Computed values

Crystal  Space group  Theory  Intrinsic coercive field [MV/cm]
Bi2FeInO6  Pc  a switching path (energies and Berry phases in r2SCAN+U)  31.2
BaPb14Ti16SnO48  P4mm  a switching path (energies and Berry phases in r2SCAN)  5.0
SrTi2SnO6  I4mm  a switching path (energies and Berry phases in r2SCAN)  8.2
RbCu2I3  Cmcm  a symmetry test for polarity (on r2SCAN+rVV10's structure)  0